{"compound": "CdCaBa", "space_group": "P21/m, No. 11", "method": "DFT-r2SCAN", "cell parameter a [Å]": 4.433, "unit-cell edge length b [Å]": 4.802, "unit cell dimension c [Å]": 12.27, "density ρ [g cm⁻³]": 3.747, "average nearest-neighbor distance ⟨dNN⟩ [Å]": 3.266, "mean bond length at the Cd site for 2-fold coordination [Å]": 2.971}
{"compound": "La3Y2Sn3", "space_group": "P63/mcm", "system": "neutral Y-on-Sn antisite, 32-atom cell", "method": "DFT (LDA)", "DOS near EF (about ±0.4 eV) [states/eV per atom]": 1.028}
{"compound": "Rh6IrFe2(001) surface", "space_group": "C2/m, No. 12", "system": "19.3 Å thick film", "method": "DFT-PBEsol", "work function [eV]": 5.13}
{"compound": "Ta5HfN6", "space_group": "P-3m1, No. 164", "system": "phosphorus dopant on a nitrogen site (site 3 of 3), sublattice concentration 1/24", "method": "DFT-PBEsol", "DOS near EF (about ±0.4 eV) [states/eV per atom]": 0.313}
{"compound": "LaSrAsS", "space_group": "R3m, No. 160", "system": "neutral lanthanum on the strontium site, 28-atom supercell", "method": "DFT-PBEsol", "calculated maximum gap around the Fermi energy [eV]": 0.475, "calculated highest occupied to lowest unoccupied eigenvalue gap [eV]": 0.000}
{"compound": "FeCoPdNi", "space_group": "P4mm", "system": "(110) surface, 7.2 Å film", "method": "EAM (force field)", "surface energy σ [J/m2]": 1.77}
{"compound": "Al3Pt12Nb", "space_group": "P4/mmm, No. 123", "system": "silicon dopant on an aluminum site (site 2 of 2), sublattice concentration 1/6", "method": "DFT-HSE06", "DOS near EF (about ±0.4 eV) [states/eV per atom]": 0.330}
{"compound": "NbSe2 (niobium diselenide)", "space_group": "P63/mmc, No. 194", "method": "MS0", "remark": "doubtful: the cell's symmetry or starting geometry may have kept it from a lower structure", "DOS near EF (about ±0.4 eV) [states/eV per atom]": 0.601}
{"compound": "Ti4C3O", "space_group": "R-3m", "system": "(11-20) surface, 6.1 Å film", "method": "MS0", "work function [eV]": 3.46}
{"compound": "cubic zinc peroxide", "method": "WC", "enthalpy of formation [eV/atom]": -0.92, "measured": "formation enthalpy = -300 kJ/mol"}
{"compound": "InRh3", "space_group": "P63/mmc, No. 194", "method": "AM05", "enthalpy of formation [eV/atom]": -0.13}
{"compound": "In2SrI4(100) surface", "space_group": "C2/m, No. 12", "system": "18.2 Å thick film", "method": "DFT-HSE06", "calculated min. direct gap [eV]": 3.235}